compound, symmetry, system, functional, remark, result
cubic SrTiO3, Pm-3m, Cu on Ti's site, G₀W₀@r2SCAN + r2SCAN relaxation energies, less sure for a partly filled d or f shell; the host's gap is unsure; a doubtful quasiparticle; not converged with the cell's size; not checked against measurements, (2-/3-) level relative to the valence band maximum 3.61 eV
Al₇N₈Sc, "Cm, no. 8", "Fe-for-Al substitution (Fe(Al)), chemically ordered alloy, 2a site, 4 N neighbors, mean bond length 1.91 Å", DD-RSH-CAM, less sure for a partly filled d or f shell; a charge may not be stable; this method missed its lab check, (2+/1+) level relative to the valence band maximum 0.13 eV; (2+/1+) level's depth below the conduction band minimum 5.88 eV
alpha-Al₂O₃, "R3̄c, no. 167", Ta-for-Al substitution (Ta(Al)), HSE06, "spin-orbit coupling matters here, and is left out; less sure for a partly filled d or f shell; the host's gap may be too narrow", (1-/2-) level relative to the valence band maximum 7.72 eV; (1-/2-) level's depth below the conduction band minimum 0.39 eV
ferroelectric LiNbO₃, -, Ti-for-Li substitution (Ti(Li)), DD-RSH-CAM, less sure for a partly filled d or f shell; this method missed its lab check, (3+/2+) level relative to the valence band maximum 4.21 eV; (3+/2+) level's depth below the conduction band minimum 2.08 eV
zinc blende AsIn, -, Li-for-In substitution (Li(In)), r2SCAN+rVV10 with HSE06 band edges + a hydrogenic model with r2SCAN's band mass, "spin-orbit coupling matters here, and is left out; this method missed its lab check", acceptor ionization energy (0/1-) 0.02 eV; (0/1-) level's depth below the conduction band minimum 0.40 eV; (1-/2-) level relative to the valence band maximum 0.09 eV; (1-/2-) level's depth below the conduction band minimum 0.33 eV
an adatom of Cl on free-standing monolayer 2H-MoS2, -, -, rev-vdW-DF2, such values missed their lab check, (1+/0) level relative to the valence band maximum 0.20 eV; donor ionization energy (1+/0) 1.53 eV; ε(+1/0) − E_vac -5.96 eV; acceptor ionization energy (0/1-) 1.04 eV; (0/1-) level's depth below the conduction band minimum 0.69 eV; ε(0/-1) − E_vac -5.12 eV
single Pt adatom on a freestanding 1T-SnS₂ monolayer, -, -, dielectric-dependent range-separated hybrid r2SCAN, the defect holds the carrier little better than the perfect sheet does; such values missed their lab check, (2+/1+) level relative to the valence band maximum 0.48 eV; (2+/1+) level's depth below the conduction band minimum 3.11 eV; ε(+2/+1) − E_vac -7.55 eV
GaInO₄Zn, "P2/m, no. 10", "vacancy-H pair (V(Ga)–Hᵢ), cation-ordered structure, total magnetic moment 1 μB for q = -1 and 0 μB for q = -2", HSE06, one charge is never the lowest (negative U), (1-/2-) level relative to the valence band maximum 1.29 eV; (1-/2-) level's depth below the conduction band minimum 1.73 eV
Ga on B's site beside a vacancy of N in free-standing monolayer h-BN, -, -, r2SCAN+rVV10, such values missed their lab check, (1+/0) level relative to the valence band maximum 1.24 eV; ε(+1/0) − E_vac -4.80 eV; acceptor ionization energy (0/1-) 3.77 eV; ε(0/-1) − E_vac -2.27 eV
anosovite-type N₅Ta₃, -, H in an interstitial position (Hᵢ), DD-RSH-CAM + a hydrogenic model with r2SCAN's band mass, a lower state may be missing; this method missed its lab check, (1+/0) level relative to the valence band maximum 2.30 eV; donor ionization energy (1+/0) 0.00 eV
wurtzite CdSe, "P6₃mc, no. 186", N-for-Se substitution (N(Se)), HSE06, "spin-orbit coupling matters here, and is left out; a charge may not be stable; a lower state may be missing; not checked against measurements", (2+/0) level relative to the valence band maximum 0.02 eV; (2+/0) level's depth below the conduction band minimum 1.56 eV
cubic BAs, F-43m, Mo on B's site, HSE06, less sure for a partly filled d or f shell, (1+/0) level relative to the valence band maximum 0.60 eV; donor ionization energy (1+/0) 1.23 eV; acceptor ionization energy (0/1-) 1.28 eV; (0/1-) level's depth below the conduction band minimum 0.54 eV
wurtzite BeO, P63mc, S on O's site, DD-RSH-CAM, the carriers may be the host's own; a charge may not be stable; the host's gap may be too wide, (4+/2+) level relative to the valence band maximum 1.94 eV; (4+/2+) level's depth below the conduction band minimum 9.73 eV
hexagonal GaN, -, "Ag-for-Ga substitution (Ag(Ga)), total magnetization (μB): 2 for q = 0, 1 for q = -1", HISS, this method missed its lab check, acceptor ionization energy (0/1-) 1.47 eV; (0/1-) level's depth below the conduction band minimum 2.58 eV
tetragonal BaTiO3, P4mm, "Si on O's site, on the 1b site with 2 Ti neighbours at a mean 2.05 Å", r2SCAN with HSE06 band edges, the perfect host is probably unstable at 0 K; the host's gap is unsure, (4+/2+) level relative to the valence band maximum 2.84 eV; (4+/2+) level's depth below the conduction band minimum 0.47 eV
4H-CSi, -, "Be-for-C substitution (Be(C)), C_k site, net magnetic moment 3 μB when the charge is +1 and 2 μB when it is 0", r2SCAN, one charge is never the lowest (negative U); the same atoms are lower as another defect; the spin is unsure; this method missed its lab check, (1+/0) level relative to the valence band maximum 0.75 eV; donor ionization energy (1+/0) 1.86 eV